DFT results

Zn₃Ga in R-3m, No. 166 by r2SCAN → volume 15.2 Å³ per atom
GeSi₅ in P3m1, No. 156, (0001) in-plane biaxial strain of -2.25% by LDA → volume 19.4 Å³ per atom
GaSnSb in P-3m1 by HSE06 → volume 31.3 Å³ per atom
Cs₄Sr₄P₂BiAs in I4mm, No. 107 by r2SCAN+D3(BJ) → volume 41.6 Å³ per atom
HgZn5S4Te2 in R3 by PET-MAD-S 1.6+D3(BJ) (machine-learned potential) → volume 23.0 Å³ per atom
Sc₃Pd₂Ni in P4/mmm, No. 123 by PBEsol → volume 16.7 Å³ per atom
GaAlSTeSe in P1, No. 1 by PBEsol → volume 25.9 Å³ per atom
Hf2GaSb3 in P-4m2, at 1.5 GPa by vdW-DF3-opt2 → volume 21.8 Å³ per atom